[AlF3(H2O)3]⁰(aq), octahedral, S = 0 by B3LYP-D4/C-PCM with no outer waters -> min. bond length (Al-F) 1.754 Å, largest aluminum–fluorine bond distance 1.759 Å, shortest Al–O(water) distance 1.994 Å, longest Al–OH2 bond length 2.048 Å